Calculated properties

N2 adsorbed on bare TiN(100), coverage 0.86 per nm², intact
functional: rev-vdW-DF2
remark: the program warned about an electronic state
shortest interfacial N-Ti bond, adsorbate N to substrate Ti: 2.17 Å